Q: What does r2SCAN+rVV10 give for a free-standing HfO2 slab (parent phase: tetragonal P42/nmc, orientation: (110), cation layers: 8) (indexed with a = 3.6 Å, b = 3.6 Å, c = 5.2 Å, 2 × (O → 2 F) per 26 Å² surface cell on each side) (remark: not checked against measurements; the bare film is only metastable; it may have no barrier to the lower form; only metastable)?
A: The E_sub per substitution of 2 F for one O on the pristine slab, using HF and producing H2O (negative when energetically favoured) is -2.957 eV and the shift in bulk-based ionization potential from the bare-slab value (averaged over both surfaces) is 0.01 eV.